{"compound": "amorphous Al2O3 with 7.2 OH per 100 Å² of surface", "system": "reaction C4H11Si* + H* → C4H10 + H2Si* at a full inhibitor layer of butylsilane (bound by SiH3(nBu) + H* → SiC4H11* + H2; 2.7 per nm²), A = 1.11 nm² per cell", "method": "transition-state theory on r2SCAN+rVV10", "remark": "this method missed its lab check on layers' densities and losses; one patch of a glass that a learned potential made; the slab has a lower form; with estimated vibrations", "log₁₀(Af/s⁻¹) at 250 °C": 13.0, "base-10 logarithm of the forward rate constant in s⁻¹ at 250 °C": -3.3}